* moissanite-6H (silicon carbide): DFT-PBEsol lattice constant a 3.081 Å, lattice constant c 15.12 Å; vs measured: a = 3.082, c = 15.112 Å (α)